Calculated properties

Task: estimate the r²SCAN result for tetragonal LaYIn2Sc4Te4 (I4mm) (remark: doubtful: the cell and its end members may not have kept one structure).
Answer: formation energy referenced to the P4mm phases of YInSc2Te2 and LaInSc2Te2 3.112 meV per atom

Q: What does r²SCAN give for rhombohedral SrLaPSe (R3m) ((0001) biaxial strain, ε = +1.6%)?
A: The strain energy is 4.963 meV per atom and the ⟨σ_∥⟩ (tension positive) is 1.652 GPa.

Q: What does MACE-MPA-0 (machine-learned potential) give for triclinic Ag2Al2Se2TeS (P1)?
A: The aggregate shear-wave velocity V_S is 1.831 km s⁻¹ and the Debye temperature from elastic constants is 206.8 K.

Q: What does HSE06 give for CaBi2SnO6 (R3) (remark: without LO-TO splitting)?
A: The highest-frequency Γ mode without LO–TO splitting is 633 cm^-1.

Q: What does HSE03 give for monoclinic Au5Ag (P2/m)?
A: The volume per atom is 17.6 Å^3/atom.

Q: What does PBEsol give for orthorhombic KSnH (Ama2)?
A: The ΔE_f is -0.20 eV atom⁻¹.

Q: What does r²SCAN give for monoclinic MgCu2SnSSe3 (Cm)?
A: The ΔE_f is -0.65 eV atom⁻¹.

Q: What does HISS give for cubic VCu7 (Fm-3m)?
A: The lowest ω_opt(Γ) (< 0 if imaginary) is 92.58 cm^-1.